Computed values

## PtBiSb (P213), (001) surface, 6.6 Å film
GAM results
density of states within about 0.2 eV of the Fermi level: 0.371 states/eV per atom

## Ba4PtAg2 (1 1 0) (#12), 13.5 Å thick film
DFT-PBEsol results
density of states within about 0.2 eV of the Fermi level: 0.651 states/eV per atom

## Sc3In2Se6, thin film exposing the (010) face, approximately 12 Å thick, indexed in the unit cell of the ordered structure
vdW-DF3-opt2 results
density of states within about 0.2 eV of the Fermi level: 0.321 states/eV per atom

## PdSnSe3 (#11), 2D sheet, 2L
HSE12s results
remark: doubtful: the k-mesh, or the interpolation on it, may be too coarse
density of states within about 0.2 eV of the Fermi level: 0.295 states/eV per atom

## Ti2Co2Cu (1 0 1) (#127), 10.5 Å thick film
DFT-HSE06 results
density of states within about 0.2 eV of the Fermi level: 0.432 states/eV per atom

## Pd4Cu5 (0 0 1) (#71), 10.6 Å thick film
DFT (LDA) results
density of states within about 0.2 eV of the Fermi level: 0.596 states/eV per atom

## PtV2Te6 (#12)
r2SCAN+D3(BJ)-ATM results
density of states within about 0.2 eV of the Fermi level: 0.623 states/eV per atom
spin polarisation near the Fermi level: 51.89 %
largest spin moment on one atom: 1.834 μB

## PdSe2 (0 0 1) (#205), 9.3 Å thick film
DFT-PBEsol results
density of states within about 0.2 eV of the Fermi level: 0.553 states/eV per atom

## InAu2Sb (11-20) (#187), 4.3 Å thick film
DFT (LDA) results
remark: doubtful
density of states within about 0.2 eV of the Fermi level: 0.570 states/eV per atom

## RhCu (I41/amd), (100) surface, 11.1 Å film
HSE12 results
density of states within about 0.2 eV of the Fermi level: 0.515 states/eV per atom

## LaMnTiGe2 (#119)
DFT-r2SCAN results
remark: doubtful
density of states within about 0.2 eV of the Fermi level: 0.628 states/eV per atom
spin polarisation near the Fermi level: -32.76 %
largest spin moment on one atom: 3.368 μB

## Ti7Co6 (10-11) (#166), 4.2 Å thick film
DFT-r2SCAN results
remark: doubtful
density of states within about 0.2 eV of the Fermi level: 0.925 states/eV per atom
spin polarisation near the Fermi level: 1.94 %
largest spin moment on one atom: 1.393 μB

## Ni2As (#225)
BLYP results
density of states within about 0.2 eV of the Fermi level: 0.856 states/eV per atom
mean Fermi velocity: 4.415 10⁵ m/s

## CrAl3 (0001) (#194), 6.8 Å thick film
DFT-PBEsol results
density of states within about 0.2 eV of the Fermi level: 0.654 states/eV per atom
spin polarisation near the Fermi level: 2.87 %
largest spin moment on one atom: 2.026 μB
magnetocrystalline anisotropy (positive for an easy axis): 0.031 meV/atom
magnetocrystalline anisotropy per area of the film (positive for an easy axis): 0.231 mJ/m²
orbital moment of the most magnetic element: -0.005 μB

## NbVB (#139)
WC results
density of states within about 0.2 eV of the Fermi level: 0.473 states/eV per atom

## Co2WSi2 (#139)
DFT-HSE06 results
density of states within about 0.2 eV of the Fermi level: 0.366 states/eV per atom

## ThSe, (110) film, about 10 Å thick, with Y for the outermost Th
DFT-PBEsol results
density of states within about 0.2 eV of the Fermi level: 0.739 states/eV per atom

## Mg2Au9 (0 0 1) (#12), 6.2 Å thick film
DFT-HSE06 results
density of states within about 0.2 eV of the Fermi level: 0.275 states/eV per atom

## CrTi2MoN4 (11-20) (#156), 4.2 Å thick film
DFT-PBEsol results
remark: doubtful: the average over energy may be far from the value at the Fermi level itself, and can even change the other way
density of states within about 0.2 eV of the Fermi level: 0.677 states/eV per atom

## Ru4FeIr4 (1 1 0) (#139), 11.3 Å thick film
DFT-HSE06 results
density of states within about 0.2 eV of the Fermi level: 0.639 states/eV per atom
spin polarisation near the Fermi level: -8.27 %
largest spin moment on one atom: 3.524 μB

## KTiS2 (11-20) (#160), 5.3 Å thick film
DFT (LDA) results
density of states within about 0.2 eV of the Fermi level: 0.455 states/eV per atom

## WOF3 (Cmcm), sheet, 2 layers
vdW-DF2 results
density of states within about 0.2 eV of the Fermi level: 0.813 states/eV per atom

## Sc4Ru3Si, thin film exposing the (110) face, approximately 9 Å thick, indexed in the unit cell of the ordered structure
DFT-PBEsol results
density of states within about 0.2 eV of the Fermi level: 0.811 states/eV per atom

## V4Au2CN (P-3m1), (10-10) surface, 5.0 Å film
PBEsol+SOC results
density of states within about 0.2 eV of the Fermi level: 0.862 states/eV per atom
largest spin moment on one atom: 1.542 μB
largest orbital moment on one atom, in size: 0.025 μB

## YScRhPt (1 1 0) (#99), 4.7 Å thick film
DFT (LDA) results
remark: doubtful
density of states within about 0.2 eV of the Fermi level: 0.693 states/eV per atom

## Pd2Si (3 1 1) (#225), 11.9 Å thick film
vdW-DF3-opt2 results
density of states within about 0.2 eV of the Fermi level: 0.401 states/eV per atom

## BaSi2 (0 1 0) (#12), 4.2 Å thick film
DFT-PBEsol results
density of states within about 0.2 eV of the Fermi level: 0.269 states/eV per atom

## CoPdSb2 (P-3m1), (10-10) surface, 17.1 Å film
HISS results
density of states within about 0.2 eV of the Fermi level: 0.411 states/eV per atom

## CaZn3Ge2 (1 0 0) (#12), 14.4 Å thick film
HSE12s results
density of states within about 0.2 eV of the Fermi level: 0.284 states/eV per atom

## Ca2In2Bi3 (C2/m)
r2SCAN+D3(BJ)+SOC results
density of states within about 0.2 eV of the Fermi level: 0.282 states/eV per atom

## V8Ni (1 0 0) (#139), 4.3 Å thick film
DFT-PBEsol results
remark: doubtful: the cells may be in different spin or electronic states, so their differences needn't come from the stated change
density of states within about 0.2 eV of the Fermi level: 1.421 states/eV per atom

## Pd2AuZn (#225)
r2SCAN+SOC results
density of states within about 0.2 eV of the Fermi level: 0.252 states/eV per atom
mean Fermi velocity: 7.802 10⁵ m/s